ZrO2:Bi (Pca2₁, 18.8% cation-site substitution, 4.69% of O sites vacant for charge balance), zero stress, single Zr26Bi6O61 SQS, homogeneous polarization switching via Pbcm, O ions crossing the cation planes by DFT-r2SCAN (remark: not checked against measurements; a more distorted form of the stress-free polar phase is lower) => switching barrier 159.3 meV per formula unit, energy of the reversed state relative to the start, with the dopants left in place 52.3 meV per formula unit, spontaneous polarization (half the charge switched along c) 68.4 μC/cm²
nickel monosilicide (NiSi) (Pnma), migration of the iron interstitial, c > a > b by DFT-r2SCAN => Bader charge of Fe (in the lowest state) -0.18 e, magnetic moment of Fe (in the lowest state) 1.26 μB, relaxation volume (in the lowest state) 13.1 Å³, shortest Fe-Si distance (in the lowest state) 2.29 Å, shortest Fe-Ni distance (in the lowest state) 2.47 Å
reaction Ru(chd)(CO)3* → Ru(cyclo[CH2CHCHCHCHCH])(CO)3* + H* on Ru(0001), chd: 1,3-cyclohexadiene by harmonic transition-state theory on RPBE//rev-vdW-DF2 => log10 of the forward rate constant in s⁻¹ (200 °C) 6.2, log10 of the forward rate constant in s⁻¹ (300 °C) 7.6, log10 of the forward rate constant in s⁻¹ (400 °C) 8.6, log10 of the backward rate constant in s⁻¹ (300 °C, per site at unit coverages) 5.4, log10 of the reaction probability per collision from the gas (300 °C) -2.6
pristine W(110), reaction SiH2(NEt2)2 → SiH(NEt2)2* + H* (SiH2(NEt2)2 = bis(diethylamino)silane), in-plane cell area 1.13 nm² by r2SCAN+rVV10 (remark: this method missed its lab check on barriers; crowded by its periodic images) => activation barrier (from the adsorbed state) 0.11 eV
gas-phase reaction Hf(CH3O)(MeCp)2(CH3) + C6H5OH → Hf(OC6H5)(MeCp)2(CH3) + CH3OH, second reactant: a molecular model of a phenolic hydroxyl; surface modeled: an oxidised carbon mask, or a resist by ωB97M-V//ωB97X-D3(BJ) (remark: not checked against measurements) => reaction enthalpy at 298 K -17.9 kJ/mol, Gibbs energy of reaction at 100 °C and 1 bar -8.5 kJ/mol, Gibbs energy of reaction at 200 °C and 1 bar -5.4 kJ/mol, Gibbs energy of reaction at 300 °C and 1 bar -2.2 kJ/mol, Gibbs energy of reaction at 400 °C and 1 bar 1.1 kJ/mol
gas-phase DEA pathway of SiCl2(PH3) with SiCl2⁻ as the ionic fragment and PH3 as the neutral fragment by PBE0-D3(BJ)//ωB97X-D3(BJ) (remark: not checked against measurements) => thermochemical threshold energy at 0 K -0.83 eV
β-gallium oxide, strontium at the gallium position (Sr_{Ga}), charge -1, on the Ga site with 6 O at 1.94 to 2.07 Å, atom: O with 2 Ga at 1.78 Å and 1 Sr at 2.26 Å, 2.3 Å from the defect by DFT-r2SCAN => Bader charge of O (ground state) -1.34 e, change in the Bader charge of O (from the perfect crystal) -0.04 e
V_O in amorphous In-Ga-Zn-O (In:Ga:Zn = 1:2:1 at. ratio), 171-atom supercell, sample 3 by DFT-r2SCAN (remark: a learned potential made the glass; not checked against measurements) => mean energy over all O sites, relative to the most stable form found (charge +2, each only locally relaxed) 1.74 eV, standard deviation of the energy over all O sites (charge +2, each only locally relaxed) 0.76 eV
gas-phase negative ion formation via e⁻ + InF2(NH2) → InF(NH2) + F⁻ by ωB97M-V//ωB97X-D3(BJ) (remark: not checked against measurements) => thermochemical threshold energy at 0 K 1.30 eV
low-density amorphous InGaZnO4 (5.53 g/cm³), O atom (bonded to 2 In and 1 Zn; 3.39 Å from the defect) at an O vacancy holding one H (charge +1; as H on metal; the missing O was bonded to 1 Ga and 3 Zn; nearest metals Ga at 1.9 Å, Zn at 2.1 Å, Zn at 2.7 Å, Zn at 3.3 Å and Zn at 3.4 Å) by DFT-r2SCAN (remark: such values missed their lab check; a learned potential made the glass) => quadrupole coupling C_Q of ¹⁷O 4.47 MHz, field-gradient asymmetry η 0.50
the aqueous reaction HF + TiF3(NH2) → NH3 + TiF4, undissociated molecules at 1 mol/L in pure water, no explicit solvent by LC-ωPBE-D3(BJ)/SMD//B3LYP-D4 (remark: checked against only a few measurements; the continuum hydrates HF too weakly) => Gibbs energy of reaction at 25 °C -84.0 kJ/mol
α-cristobalite SiO2(101) with 4.9 NH2 per nm², reaction N-H* + InMe3 → N-InMe2* + CH4 (first ligand exchange), 1.63 nm² cell by r2SCAN+rVV10 (remark: the surface is metastable, as it has a lower form) => highest occupied level of the slab (before the step, relative to vacuum) -5.93 eV, lowest unoccupied level of the slab (before the step, relative to vacuum) -0.50 eV, change in the cell's outward dipole (at the transition state, from the surface before the step) -0.34 e Å
4H-silicon carbide (P63mc), carbon-phosphorus pair (C_{i}–P_{Si}), polytype 4H, total charge Q = +1, local symmetry Cs by PBEsol at r2SCAN's lattice (remark: the ground state's spin is unsure) => bond length C-C (at the defect) 1.360 Å, bond length P-C (the shortest at the defect) 1.706 Å
monoclinic hafnium oxide, lithium at the hafnium position (Li_{Hf}), charge -3, atom: O with 2 Hf at 1.96 to 2.03 Å and 1 Li at 2.01 Å, 2.0 Å from the defect by HSE06 ΔSCF on r2SCAN geometries (remark: such values missed their lab check) => core-level O 1s binding-energy shift (relative to the same site in the perfect crystal) -1.41 eV, core-level O 1s binding-energy shift (relative to the mean over O's sites in the perfect crystal) -1.67 eV
a Si dangling bond (backed by two Si and one O) near the interface of SiO2 on Si(001) (model 3), 0.7 Å into the Si from interface 2, total charge 0, reaction: Si• + HF → Si-F + H by r2SCAN+rVV10 (remark: one path at one site in one model; the released atom ends up bonded, not free; not checked against measurements) => reaction energy (final less initial state) -0.93 eV
the aqueous cleavage of the Si-O bond of Si(CH3)(OH)2-OH (a cluster model of a low-k organosilicate) by H3PO4, 3 further explicit waters, etchant at 1 mol/L, associative path by ωB97M-V/SMD//B3LYP-D4 (remark: this method missed its lab check) => electronic energy of the reactant complex relative to the separated reactants -54.3 kJ/mol, electronic energy of the first transition state relative to the separated reactants (Si-O forms and H transfer) 8.7 kJ/mol, electronic energy of the first intermediate relative to the separated reactants (adduct) -17.3 kJ/mol, electronic energy of the second intermediate relative to the separated reactants (adduct) -15.1 kJ/mol, electronic energy of the second transition state relative to the separated reactants (Si-O breaks) -10.9 kJ/mol, electronic energy of the product complex relative to the separated reactants -63.4 kJ/mol
8-formula-unit SrTiO3 perovskite supercell with 4 Ca substituted for Sr, one quasi-random cell, (001) film clamped to the lattice of SrVO3, space group Pm, pseudocubic axes a ≤ b by PBEsol on r2SCAN+rVV10 geometries (remark: not checked against measurements; for one orientation of the dopants) => mean Born effective charge of Sr along a 2.52 e, mean Born effective charge of Sr along b 2.48 e, mean Born effective charge of Sr along c 2.59 e, mean Born effective charge of Ca along a 2.48 e, mean Born effective charge of Ca along b 2.61 e, mean Born effective charge of Ca along c 2.48 e
amorphous mixed oxide of indium, gallium and zinc in the atomic proportions 1:3:2, Zn atom (bonded to 4 O; 3.77 Å from the defect) (the higher in coupling of 2 such) at an O vacancy holding two H (charge 0; as two H on metals; the missing O was bonded to 2 Ga and 1 Zn; nearest metals Ga at 1.7 Å, Zn at 2.0 Å, Ga at 2.0 Å, Ga at 3.1 Å and In at 3.4 Å) by HSE06 on r2SCAN geometries (remark: such values missed their lab check; a learned potential made the glass) => quadrupole coupling C_Q of ⁶⁷Zn 23.1 MHz
amorphous Al2O3 with 7.2 OH per nm², MoO2Cl2 adsorbed on a full inhibitor layer of tris(dimethylamino)(methyl)silane (bound by SiMe(NMe2)3 + H* → SiC5H15N2* + C2H7N; 1.8 per nm²), 1.11 nm² cell by transition-state theory on optB88-vdW//r2SCAN+rVV10 (remark: not checked against measurements; one patch of a glass that a learned potential made; the slab has a lower form; with estimated vibrations) => Arrhenius activation energy of molecular desorption (400 °C) 1.24 eV, log10 of the rate constant of molecular desorption in s⁻¹ (250 °C) 6.1, log10 of the rate constant of molecular desorption in s⁻¹ (400 °C) 8.8, log10 of the rate constant of molecular desorption in s⁻¹ (550 °C) 10.4
Ti2CN (I41/amd), interstitial hydrogen atom (H_{i}), ground-state configuration, H adjacent to 1 C, H2 gas as the H reservoir by r2SCAN+rVV10 on rescaled r2SCAN geometries (remark: not checked against measurements) => solution energy (without zero-point energy) 1.62 eV, solution energy (with zero-point energy from r2SCAN) 1.80 eV
Si(100)-(2×1) with 0.5 ML NH2 and 0.5 ML H (one of each on every dimer, NH2 all on one side of the row), band of the Si-H stretch of SiH bonded to three Si (one mode per cell) at the reacting site after the step N-H* + SiMe3(NMe2) → N-SiMe3* + HNMe2, 1.2 nm² per periodic cell by r2SCAN+rVV10 (remark: the product may have lower forms) => harmonic wavenumber 2149 cm-1, anharmonic wavenumber (Morse estimate) 2069 cm-1, harmonic wavenumber with D in place of H 1545 cm-1
dissociative (e,2e) reaction of gas-phase MoCl4 leading to neutral MoCl3 and the Cl⁺ ion by ωB97M-V//ωB97X-D3(BJ) (remark: not checked against measurements) => thermochemical threshold energy at 0 K 16.29 eV
O adatom defect in free-standing monolayer InSe by r2SCAN+rVV10 (remark: the same atoms are lower as another defect; such values missed their lab check) => transition level above valence band (+2/+1) -1.02 eV, transition level below conduction band (+2/+1) 3.09 eV, transition level relative to the vacuum level (+2/+1) -7.29 eV, transition level above valence band (+1/0) -0.29 eV, transition level below conduction band (+1/0) 2.36 eV, transition level relative to the vacuum level (+1/0) -6.56 eV
Cl substituting for Ti at the (131) twin boundary in C54 TiSi2, one solute atom per 0.73 nm², with a the shortest axis and c the longest by RPBE (remark: not checked against measurements; the solute relaxes over 1 Å off that site) => segregation energy from a substitutional site in bulk TiSi2 (negative if bound) (most stable site) -1.21 eV